Relaxed structures from a DFT study of acetylacetone (enol) adsorbed on AlN(0001), with OH on three in four of the top Al atoms and H2O on the rest

They can include metastable forms and reference structures, such as a clean host or a free molecule. Learned potentials proposed many of the starting structures, and made any amorphous part.

A slab (Al48C5H32N48O14), relaxed in r2SCAN+rVV10 with the first 57 atoms held:
147
Lattice="10.7517 0 0 -5.3759 9.3113 0 0 0 32" pbc="T T F"
H 1.787 0.009 5.001
H -0.886 1.552 5
H 1.787 3.095 5.001
H 7.163 3.113 5
H 4.49 4.656 5.001
H 1.786 6.216 5.001
H 7.163 6.199 5.001
H -0.886 7.76 5.001
H 1.787 9.302 5.001
N 7.169 0.002 6.023
N 4.48 1.552 6.023
N 9.854 1.552 6.022
N 1.793 3.105 6.023
N 7.169 3.102 6.023
N -0.896 4.656 6.023
N 4.478 4.656 6.023
N -3.583 6.209 6.023
N 1.793 6.206 6.023
N -0.898 7.76 6.023
N 4.48 7.759 6.023
N -3.583 9.31 6.023
Al 3.62 0.064 6.588
Al 0.896 1.552 6.617
Al 6.199 1.552 6.587
Al 3.621 3.04 6.587
Al -1.756 3.167 6.588
Al 0.823 4.655 6.587
Al 6.272 4.655 6.618
Al -1.755 6.144 6.587
Al 3.62 6.271 6.587
Al 0.896 7.76 6.617
Al 6.199 7.759 6.587
Al 3.621 9.248 6.588
N 3.584 0 8.482
N 8.96 0 8.482
N 0.896 1.552 8.482
N 6.272 1.552 8.482
N -1.792 3.104 8.482
N 3.584 3.104 8.482
N 0.896 4.656 8.482
N 6.272 4.656 8.482
N -1.792 6.207 8.482
N 3.584 6.207 8.482
N -4.48 7.759 8.482
N 0.896 7.759 8.482
Al 1.792 0 9.071
Al 7.168 0 9.071
Al -0.896 1.552 9.071
Al 4.48 1.552 9.071
Al 1.792 3.104 9.071
Al 7.168 3.104 9.071
Al -0.896 4.656 9.071
Al 4.48 4.656 9.071
Al -3.584 6.207 9.071
Al 1.792 6.207 9.071
Al -0.896 7.759 9.071
Al 4.48 7.759 9.071
N 1.781 0.008 10.946
N 9.848 1.556 10.944
N 7.163 3.109 10.95
N -3.577 6.198 10.945
N 4.484 7.754 10.943
N 4.481 1.556 10.955
N 1.796 3.108 10.961
N -0.883 4.649 10.957
N 4.484 4.653 10.955
N 1.785 6.209 10.964
N -0.896 7.762 10.955
N 1.79 9.306 10.955
Al 3.574 0.01 11.544
Al 6.276 7.748 11.547
Al 0.882 1.565 11.557
Al 6.275 1.557 11.566
Al 3.588 3.105 11.59
Al 8.952 3.109 11.574
Al 0.901 4.652 11.606
Al 6.274 4.658 11.583
Al -1.785 6.194 11.56
Al 3.586 6.206 11.566
Al 0.893 7.759 11.572
Al 3.592 9.305 11.552
N 3.549 0.008 13.425
N 6.281 1.546 13.45
N 0.86 1.561 13.424
N 8.941 3.112 13.448
N -1.765 6.193 13.435
N 3.586 6.214 13.436
N -4.461 7.745 13.418
N 3.592 9.291 13.424
N 3.602 3.095 13.484
N 0.918 4.65 13.518
N 6.28 4.671 13.459
N 0.874 7.774 13.472
Al 1.752 0.007 13.96
Al 7.185 0.005 14
Al 9.818 1.553 14.047
Al -0.926 7.762 13.977
Al 4.487 1.527 14.069
Al 1.803 3.066 14.104
Al 7.154 3.11 14.089
Al -0.894 4.635 14.104
Al 4.486 4.677 14.074
Al -3.561 6.213 14.069
Al 1.811 6.226 14.074
Al 4.501 7.75 14.053
O 1.516 0.051 15.791
O 4.551 1.135 15.789
O 9.57 1.403 15.781
O 1.739 2.66 15.811
O 6.905 3.074 15.827
O -1.096 4.519 15.842
O 4.434 4.854 15.816
O -3.326 6.409 15.819
O 1.9 6.526 15.81
O -1.157 7.895 15.807
O 4.713 7.858 15.806
O 2.024 9.128 15.833
H 1.482 1.028 16.048
H -2.05 7.466 16.025
H 2.086 8.129 16.027
H -4.714 8.864 16.022
H -1.116 8.889 16.037
H 8.243 0.29 16.091
H 5.144 4.358 16.245
H -2.804 5.666 16.164
H 4.916 6.991 16.186
H 5.272 1.554 16.277
H -1.014 2.217 16.27
H 2.624 6.06 16.254
H 7.674 3.289 16.362
H 2.393 2.97 16.45
H -0.41 4.767 16.473
H 0.187 7.315 17.806
H 1.411 4.019 18.217
O 2.826 3.466 18.326
O 0.723 4.78 18.268
H 5.336 3.528 18.438
H 5.44 5.311 18.55
C 1.422 5.834 18.645
C 3.451 4.5 18.672
C 0.635 7.082 18.774
C 4.928 4.419 18.914
C 2.775 5.741 18.869
H 1.256 7.915 19.097
H 3.328 6.621 19.163
H -0.179 6.934 19.487
H 5.109 4.35 19.991

A slab (Al48C5H32N48O14), relaxed in r2SCAN+rVV10 with the first 57 atoms held:
147
Lattice="10.7517 0 0 -5.3759 9.3113 0 0 0 32" pbc="T T F"
H 1.787 0.009 5.001
H -0.886 1.552 5
H 1.787 3.095 5.001
H 7.163 3.113 5
H 4.49 4.656 5.001
H 1.786 6.216 5.001
H 7.163 6.199 5.001
H -0.886 7.76 5.001
H 1.787 9.302 5.001
N 7.169 0.002 6.023
N 4.48 1.552 6.023
N 9.854 1.552 6.022
N 1.793 3.105 6.023
N 7.169 3.102 6.023
N -0.896 4.656 6.023
N 4.478 4.656 6.023
N -3.583 6.209 6.023
N 1.793 6.206 6.023
N -0.898 7.76 6.023
N 4.48 7.759 6.023
N -3.583 9.31 6.023
Al 3.62 0.064 6.588
Al 0.896 1.552 6.617
Al 6.199 1.552 6.587
Al 3.621 3.04 6.587
Al -1.756 3.167 6.588
Al 0.823 4.655 6.587
Al 6.272 4.655 6.618
Al -1.755 6.144 6.587
Al 3.62 6.271 6.587
Al 0.896 7.76 6.617
Al 6.199 7.759 6.587
Al 3.621 9.248 6.588
N 3.584 0 8.482
N 8.96 0 8.482
N 0.896 1.552 8.482
N 6.272 1.552 8.482
N -1.792 3.104 8.482
N 3.584 3.104 8.482
N 0.896 4.656 8.482
N 6.272 4.656 8.482
N -1.792 6.207 8.482
N 3.584 6.207 8.482
N -4.48 7.759 8.482
N 0.896 7.759 8.482
Al 1.792 0 9.071
Al 7.168 0 9.071
Al -0.896 1.552 9.071
Al 4.48 1.552 9.071
Al 1.792 3.104 9.071
Al 7.168 3.104 9.071
Al -0.896 4.656 9.071
Al 4.48 4.656 9.071
Al -3.584 6.207 9.071
Al 1.792 6.207 9.071
Al -0.896 7.759 9.071
Al 4.48 7.759 9.071
N 1.785 0.005 10.944
N 9.848 1.555 10.946
N 1.799 3.104 10.949
N 7.157 3.109 10.947
N -0.887 4.649 10.948
N -3.578 6.199 10.944
N 4.482 7.755 10.95
N 4.482 1.553 10.951
N 4.479 4.658 10.956
N 1.787 6.217 10.966
N -0.886 7.759 10.964
N 1.789 9.303 10.966
Al 3.579 0.006 11.544
Al 0.887 1.564 11.547
Al 6.276 7.75 11.547
Al 6.272 1.557 11.572
Al 3.591 3.103 11.583
Al 8.946 3.11 11.564
Al 0.903 4.652 11.578
Al 6.268 4.658 11.576
Al -1.785 6.193 11.557
Al 3.583 6.209 11.58
Al 0.9 7.759 11.605
Al 3.59 9.307 11.563
N 0.872 1.562 13.413
N 8.927 3.115 13.435
N 6.265 4.674 13.449
N -1.771 6.186 13.431
N -4.459 7.748 13.419
N -1.822 9.31 13.42
N 3.598 9.303 13.442
N 6.275 1.552 13.453
N 3.604 3.091 13.471
N 0.918 4.642 13.456
N 3.582 6.219 13.462
N 0.889 7.768 13.544
Al 1.761 0.011 13.959
Al 9.837 1.574 14.021
Al -3.569 6.203 14.045
Al -0.936 7.753 13.996
Al 7.192 0.027 14.05
Al 4.485 1.523 14.075
Al 1.803 3.076 14.073
Al 7.143 3.123 14.089
Al -0.882 4.628 14.072
Al 4.481 4.665 14.078
Al 1.804 6.183 14.101
Al 4.502 7.758 14.063
O 1.493 0.042 15.787
O 7.545 0.242 15.808
O 4.457 1.083 15.775
O 9.67 1.551 15.782
O 1.794 2.752 15.805
O 6.896 3.358 15.809
O -0.814 4.488 15.814
O 4.376 4.779 15.832
O -3.376 6.332 15.81
O -1.278 7.763 15.802
O 4.735 7.908 15.808
O 1.88 6.053 15.87
H 8.446 0.743 15.976
H -2.145 7.214 15.996
H -4.756 8.84 15.995
H 1.455 0.993 16.08
H -1.045 2.451 16.15
H -1.313 8.713 16.103
H 0.083 4.568 16.159
H 7.509 5.464 16.22
H 2.726 5.661 16.157
H 4.922 7.071 16.249
H 2.575 3.069 16.27
H 5.128 4.338 16.255
H 5.069 1.463 16.418
H 7.104 2.714 16.491
H 6.992 0.271 16.635
H 1.437 6.974 16.919
O 1.215 7.777 17.541
H -0.726 5.87 17.758
O 6.274 1.132 17.903
C 0.271 7.62 18.421
C -0.236 6.242 18.664
C 5.48 0.761 18.8
H 4.012 2.285 18.941
H 0.598 5.567 18.872
C -0.232 8.719 19.088
H -0.943 6.211 19.49
C 4.778 1.84 19.584
H 5.488 2.628 19.831
H -0.974 8.538 19.852
H 4.297 1.468 20.487

A slab (Al48C5H32N48O14), relaxed in r2SCAN+rVV10 with the first 57 atoms held:
147
Lattice="10.7517 0 0 -5.3759 9.3113 0 0 0 32" pbc="T T F"
H 1.787 0.009 5.001
H -0.886 1.552 5
H 1.787 3.095 5.001
H 7.163 3.113 5
H 4.49 4.656 5.001
H 1.786 6.216 5.001
H 7.163 6.199 5.001
H -0.886 7.76 5.001
H 1.787 9.302 5.001
N 7.169 0.002 6.023
N 4.48 1.552 6.023
N 9.854 1.552 6.022
N 1.793 3.105 6.023
N 7.169 3.102 6.023
N -0.896 4.656 6.023
N 4.478 4.656 6.023
N -3.583 6.209 6.023
N 1.793 6.206 6.023
N -0.898 7.76 6.023
N 4.48 7.759 6.023
N -3.583 9.31 6.023
Al 3.62 0.064 6.588
Al 0.896 1.552 6.617
Al 6.199 1.552 6.587
Al 3.621 3.04 6.587
Al -1.756 3.167 6.588
Al 0.823 4.655 6.587
Al 6.272 4.655 6.618
Al -1.755 6.144 6.587
Al 3.62 6.271 6.587
Al 0.896 7.76 6.617
Al 6.199 7.759 6.587
Al 3.621 9.248 6.588
N 3.584 0 8.482
N 8.96 0 8.482
N 0.896 1.552 8.482
N 6.272 1.552 8.482
N -1.792 3.104 8.482
N 3.584 3.104 8.482
N 0.896 4.656 8.482
N 6.272 4.656 8.482
N -1.792 6.207 8.482
N 3.584 6.207 8.482
N -4.48 7.759 8.482
N 0.896 7.759 8.482
Al 1.792 0 9.071
Al 7.168 0 9.071
Al -0.896 1.552 9.071
Al 4.48 1.552 9.071
Al 1.792 3.104 9.071
Al 7.168 3.104 9.071
Al -0.896 4.656 9.071
Al 4.48 4.656 9.071
Al -3.584 6.207 9.071
Al 1.792 6.207 9.071
Al -0.896 7.759 9.071
Al 4.48 7.759 9.071
N 1.782 0.009 10.949
N 9.848 1.556 10.944
N 7.158 3.109 10.949
N -3.579 6.198 10.947
N 4.486 7.755 10.946
N 4.484 1.554 10.955
N 1.798 3.105 10.957
N -0.883 4.651 10.953
N 4.482 4.655 10.956
N 1.79 6.214 10.959
N -0.897 7.76 10.957
N 1.79 9.305 10.957
Al 3.577 0.009 11.548
Al 0.881 1.566 11.558
Al 6.275 1.556 11.57
Al 3.591 3.103 11.588
Al 8.948 3.111 11.566
Al 0.906 4.655 11.588
Al 6.269 4.658 11.587
Al -1.788 6.193 11.562
Al 3.588 6.208 11.572
Al -4.474 7.749 11.552
Al 0.892 7.757 11.574
Al 3.593 9.305 11.552
N 3.552 0.006 13.429
N 0.857 1.567 13.43
N 8.93 3.119 13.433
N -1.772 6.188 13.439
N 3.59 6.22 13.447
N -4.456 7.748 13.427
N 3.594 9.293 13.426
N 6.286 1.539 13.458
N 3.605 3.09 13.479
N 0.931 4.657 13.481
N 6.269 4.672 13.465
N 0.871 7.767 13.476
Al 1.756 0.015 13.962
Al 9.806 1.565 14.042
Al -0.93 7.755 13.987
Al 1.809 9.306 13.997
Al 4.491 1.526 14.081
Al 1.802 3.08 14.081
Al 7.15 3.117 14.095
Al -0.879 4.632 14.078
Al 4.479 4.671 14.087
Al -3.563 6.202 14.073
Al 1.81 6.222 14.079
Al 4.505 7.757 14.057
O 1.502 0.087 15.797
O 4.484 1.135 15.8
O 9.523 1.494 15.775
O 1.773 2.784 15.821
O 6.838 3.23 15.809
O -0.853 4.484 15.813
O 4.367 4.82 15.833
O -3.369 6.429 15.82
O 1.905 6.499 15.827
O -1.208 7.823 15.808
O 4.71 7.926 15.814
O 1.989 9.093 15.83
H -2.091 7.326 16.01
H 2.032 8.088 16.032
H -4.741 8.901 16.01
H 8.191 0.24 16.132
H 1.47 1.048 16.069
H -1.208 8.785 16.086
H -1.136 2.375 16.172
H 0.02 4.479 16.217
H 2.652 6.036 16.234
H 4.964 7.089 16.227
H 5.161 1.563 16.334
H 2.558 3.084 16.294
H 5.089 4.353 16.278
H -3.203 5.649 16.369
H 7.315 2.719 16.473
H -0.541 6.225 17.812
H 9.767 0.374 18.031
H 7.629 3.806 18.281
O -2.733 4.75 18.341
O 7.738 2.277 18.369
C -1.483 4.568 18.71
C 8.929 2.162 18.771
C -0.677 5.807 18.814
C 9.478 0.789 19.002
C -0.997 3.304 18.963
H 0.028 3.184 19.283
H 0.299 5.613 19.253
H 8.702 0.148 19.419
H -1.211 6.551 19.408
H -0.398 0.797 19.65

A slab (Al48C5H32N48O14), relaxed in r2SCAN+rVV10 with the first 57 atoms held:
147
Lattice="10.7517 0 0 -5.3759 9.3113 0 0 0 32" pbc="T T F"
H 1.787 0.009 5.001
H -0.886 1.552 5
H 1.787 3.095 5.001
H 7.163 3.113 5
H 4.49 4.656 5.001
H 1.786 6.216 5.001
H 7.163 6.199 5.001
H -0.886 7.76 5.001
H 1.787 9.302 5.001
N 7.169 0.002 6.023
N 4.48 1.552 6.023
N 9.854 1.552 6.022
N 1.793 3.105 6.023
N 7.169 3.102 6.023
N -0.896 4.656 6.023
N 4.478 4.656 6.023
N -3.583 6.209 6.023
N 1.793 6.206 6.023
N -0.898 7.76 6.023
N 4.48 7.759 6.023
N -3.583 9.31 6.023
Al 3.62 0.064 6.588
Al 0.896 1.552 6.617
Al 6.199 1.552 6.587
Al 3.621 3.04 6.587
Al -1.756 3.167 6.588
Al 0.823 4.655 6.587
Al 6.272 4.655 6.618
Al -1.755 6.144 6.587
Al 3.62 6.271 6.587
Al 0.896 7.76 6.617
Al 6.199 7.759 6.587
Al 3.621 9.248 6.588
N 3.584 0 8.482
N 8.96 0 8.482
N 0.896 1.552 8.482
N 6.272 1.552 8.482
N -1.792 3.104 8.482
N 3.584 3.104 8.482
N 0.896 4.656 8.482
N 6.272 4.656 8.482
N -1.792 6.207 8.482
N 3.584 6.207 8.482
N -4.48 7.759 8.482
N 0.896 7.759 8.482
Al 1.792 0 9.071
Al 7.168 0 9.071
Al -0.896 1.552 9.071
Al 4.48 1.552 9.071
Al 1.792 3.104 9.071
Al 7.168 3.104 9.071
Al -0.896 4.656 9.071
Al 4.48 4.656 9.071
Al -3.584 6.207 9.071
Al 1.792 6.207 9.071
Al -0.896 7.759 9.071
Al 4.48 7.759 9.071
N 1.782 0.012 10.946
N 9.848 1.557 10.948
N 4.482 7.753 10.94
N 4.484 1.552 10.955
N 1.798 3.104 10.957
N 7.16 3.112 10.955
N -0.886 4.649 10.954
N 4.483 4.652 10.955
N -3.578 6.197 10.951
N 1.789 6.215 10.955
N -0.896 7.761 10.956
N 1.79 9.308 10.956
Al 6.273 7.754 11.539
Al 3.575 0.009 11.55
Al 0.881 1.566 11.563
Al 6.276 1.557 11.575
Al 3.591 3.101 11.586
Al 8.949 3.109 11.577
Al 0.906 4.658 11.58
Al 6.266 4.657 11.594
Al -1.783 6.194 11.559
Al 3.588 6.205 11.567
Al 0.894 7.76 11.571
Al 3.592 9.303 11.552
N 3.548 0.002 13.432
N 0.858 1.567 13.441
N -1.759 6.189 13.44
N 3.59 6.208 13.438
N -4.466 7.756 13.403
N 3.596 9.285 13.423
N 6.286 1.544 13.46
N 3.602 3.083 13.476
N 8.935 3.117 13.456
N 0.927 4.663 13.467
N 6.263 4.675 13.483
N 0.876 7.773 13.467
Al 1.753 0.009 13.969
Al 7.187 -0.001 14.007
Al -3.562 6.219 14.038
Al 4.503 7.739 14.048
Al -0.918 7.762 13.988
Al 4.491 1.522 14.083
Al 9.807 1.551 14.059
Al 1.802 3.088 14.066
Al 7.146 3.114 14.115
Al -0.871 4.636 14.069
Al 4.469 4.658 14.103
Al 1.81 6.228 14.074
O -3.244 6.424 15.741
O 1.456 0.039 15.8
O 4.513 1.145 15.801
O 9.547 1.388 15.794
O 1.707 2.917 15.822
O 6.912 2.994 15.834
O -0.693 4.457 15.828
O 4.188 4.782 15.824
O 1.915 6.518 15.816
O -1.158 7.825 15.809
O 4.746 7.887 15.803
O 2.012 9.102 15.829
H -2.046 7.319 16.004
H 2.065 8.1 16.029
H -4.784 8.791 15.985
H 8.235 0.265 16.083
H 1.354 0.964 16.119
H 0.175 4.083 16.071
H -1.155 8.787 16.09
H 9.356 2.217 16.244
H 2.648 6.005 16.196
H 5.227 1.589 16.28
H 2.494 3.252 16.272
H 4.828 7.088 16.343
H 7.165 3.669 16.472
H 4.853 4.646 16.504
H 6.953 6.144 16.496
H -1.535 4.613 16.968
O -2.272 4.764 17.701
O 5.911 5.905 17.828
H -0.057 6.274 17.759
C -1.971 5.747 18.511
C -0.518 6.015 18.719
C 6.414 6.5 18.806
H 5.086 8.147 19.014
H -0.019 5.11 19.077
C -2.947 6.49 19.136
H -0.351 6.826 19.424
C 5.496 7.353 19.644
H -2.616 7.188 19.894
H 4.653 6.743 19.971
H 5.987 7.795 20.509
